Computed values

crystal & case & functional & ⁶⁹Ga quadrupolar coupling constant CQ [MHz] & Voronoi spin population of the atom [electrons] \\
\hline
GaN (gallium nitride) & defect pair of an O dopant on a N site and the N vacancy, charge +1, spin 1/2, about Cs symmetry, nucleus: Ga with 2 N at 1.96 Å and 1 O at 2.10 Å, with the most spin & r2SCAN on HSE06 geometries & 47.4 & 0.216 \\
monoclinic gallium oxide & defect pair of a Li dopant on a Ga site and a H interstitial, charge +1, spin 1, on the Ga site with 4 O at a mean 1.84 Å, about Cs symmetry, nucleus: Ga with 4 O at 1.83 to 1.86 Å, 3.26 Å from the atom with the most spin, mean of 2 alike & r2SCAN on HSE06 geometries & 17.4 & -0.002 \\